DFT results

glassy (In2O3)0.205(SnO2)0.41(ZnO)0.386 by r²SCAN (remark: a learned potential made the glass) → ε(0) 16.2
glassy (SiO2)0.584(GeO2)0.205(B2O3)0.081(ZnO)0.13 by r2SCAN with HSE06's shift (remark: a learned potential made the glass) → calculated Tauc gap energy ET 5.58 eV, n(633 nm) 1.535
glassy (ZnO)0.795(In2O3)0.108(Ga2O3)0.096 by r2SCAN+rVV10 (remark: a learned potential made the glass) → density ρ 5.820 g/cm^3, E 92.1 GPa, mean coordination of the cations 4.42, average bond length 2.002 Å, ΔEf -1.67 eV/atom
melt-quenched amorphous Zr61Hf8Si31 by r²SCAN (remark: a learned potential made the glass) → density ρ 6.475 g/cm^3, average coordination number 11.9, average bond length 3.069 Å, ΔEf -0.496 eV/atom